| compound | symmetry | case | functional | remark | result |
|---|---|---|---|---|---|
| trigonal Sr3SSe2 | #164 | at a pressure of 0.5 GPa | M05 | - | theoretical band gap 4.3 eV |
| tetragonal RhPt5Zr4Y2 | #139 | - | rev-vdW-DF2 | doubtful: it includes the strain energy of another functional's geometry | energy of mixing from YZr2Rh3 and YZr2Pt3 in the P4/mmm structure -8.590 meV/atom |
| rhombohedral CsSbI6 | #166 | - | PBEsol | - | volume 42 Å³/atom |
| monteponite (cadmium(II) oxide) | - | +2.4% isotropic strain within the (001) plane | BLYP | - | lowest optical phonon at the zone centre (negative if imaginary) 141.4 cm⁻¹ |